Calculated properties

We ran revTPSS on Ni$_4$HfAsP [Cmmm] (remark: doubtful: it includes the strain energy of another functional's geometry) and found that its alloy formation enthalpy from the P42/mnm parent compounds HfNi$_4$As$_2$ and HfNi$_4$P$_2$ is 6.641 meV/atom.